{"compound": "Ba4Si2Te5Se3", "space_group": "P1, triclinic", "method": "r²SCAN and r²SCAN+rVV10", "remark": "signs depend on the cell's orientation", "electro-optic tensor element r53 [pm/V]": -0.78, "electro-optic tensor element r22 [pm/V]": -0.66, "electro-optic tensor element r31 [pm/V]": -0.57, "electro-optic tensor element r43 [pm/V]": -0.46, "electro-optic tensor element r21 [pm/V]": 0.45, "electro-optic tensor element r61 [pm/V]": -0.44}
{"compound": "V3MoS8 (vanadium molybdenum sulfide)", "space_group": "Cm, monoclinic", "method": "r²SCAN+rVV10", "RMS atomic displacement (S, a axis, 298 K) [Å]": 0.090, "square root of the b-axis mean-square displacement of S at 298 K [Å]": 0.078, "rms vibrational amplitude of sulfur in the c direction at 298 K [Å]": 0.079}
{"compound": "SrPo", "space_group": "Fm-3m", "system": "electrons", "method": "r²SCAN + spin-orbit coupling", "Seebeck coefficient S at T = 900 K and doping concentration 1e+18 cm⁻³ [uV/K]": -620, "Seebeck coefficient S at T = 900 K and doping concentration 1e+19 cm⁻³ [uV/K]": -425, "Seebeck coefficient S at T = 900 K and doping concentration 1e+20 cm⁻³ [uV/K]": -233, "Seebeck coefficient S at T = 900 K and doping concentration 1e+21 cm⁻³ [uV/K]": -82}
{"compound": "Ca4PtO6 (calcium platinum oxide)", "space_group": "R-3c, rhombohedral", "method": "r²SCAN", "Ca RMS displacement per axis at 0 K [Å]": 0.047, "Pt RMS displacement per axis at 0 K [Å]": 0.026, "O RMS displacement per axis at 0 K [Å]": 0.058}